Computed values

In2K3Br5 [I4/mmm, tetragonal], applied [110]–[001] shear of +3.38% | CAM-B3LYP | strain energy per atom: 0.632 meV atom⁻¹ | shearing stress (τ): 0.158 GPa